1. Sc6NiGa2 (No. 189): r²SCAN largest single-site spin moment (m_max) 0.374 μ_B
2. BaSrUNiO6 (No. 216): TM largest single-site spin moment (m_max) 1.553 μ_B
3. Fr2VBr6 (No. 225): rMS-RPBEl largest single-site spin moment (m_max) 1.208 μ_B
4. Sr4TiCoO8 (No. 65): r2SCAN+rVV10 largest single-site spin moment (m_max) 0.825 μ_B
5. MgZrTa2O8 (No. 3), point defect F(O) (site 2 of 4), 1 in every 16 substituted: GGA-PBEsol (remark: doubtful: differences from other cells or methods may come from unequal k-meshes, smearings or other settings) largest single-site spin moment (m_max) 0.213 μ_B
6. GdZnAsO (No. 129): BEEF-vdW largest single-site spin moment (m_max) 6.738 μ_B
7. EuSnF7 (No. 4): HSE largest single-site spin moment (m_max) 5.918 μ_B
8. MgCrP2O7 (No. 5): PBEsol+U largest single-site spin moment (m_max) 3.844 μ_B
9. Ba3Mn2WO9 (No. 164): r2SCAN0 largest single-site spin moment (m_max) 3.813 μ_B
10. CsAgPbF6 (P312), Ga substituting for Pb, 25% Ga: r²SCAN largest single-site spin moment (m_max) 0.282 μ_B
11. Na3Cu2SbO6 (C2/m): LDA+U (remark: not the ground state) largest single-site spin moment (m_max) 0.010 μ_B
12. La3MoO6 (No. 148): GGA-PBEsol (remark: not the ground state) largest single-site spin moment (m_max) 1.861 μ_B
13. AuCoF6 (P-1), sheet, 1 layer: rVV10 largest single-site spin moment (m_max) 2.844 μ_B
14. Sc6IrO12 (No. 148): optB88-vdW largest single-site spin moment (m_max) 1.529 μ_B
15. Mg2Fe3P (No. 166): HSEsol (remark: not the ground state) largest single-site spin moment (m_max) 2.746 μ_B
16. orthorhombic perovskite ZnGeO3, point defect Bi(Ge), 1 in every 8 substituted: GGA-PBEsol largest single-site spin moment (m_max) 0.130 μ_B